Simulation summary

orthorhombic MgAgZnGa2 [#63] | r2SCAN | worst-axis ρ_0λ 16.1 ×10⁻¹⁶ Ω m²
Y5Rh4Pd [P4/mmm] | r2SCAN | worst-axis ρ_0λ 19.0 ×10⁻¹⁶ Ω m²
monoclinic PtGe [#12] | r2SCAN | worst-axis ρ_0λ 15.8 ×10⁻¹⁶ Ω m²
tetragonal Rh2ZrGa [#139] | r2SCAN | worst-axis ρ_0λ 97.6 ×10⁻¹⁶ Ω m²
hexagonal Ta4SnB3 [#194] | r2SCAN | worst-axis ρ_0λ 31.3 ×10⁻¹⁶ Ω m²
monoclinic CmIrO4 [#14] | r2SCAN | worst-axis ρ_0λ 97.0 ×10⁻¹⁶ Ω m² | current spin polarization 100 %
monoclinic Ca2Mn2C2N [#12] | r2SCAN | worst-axis ρ_0λ 929 ×10⁻¹⁶ Ω m²
orthorhombic Sc2Pd3 [#63] | r2SCAN | worst-axis ρ_0λ 14.1 ×10⁻¹⁶ Ω m²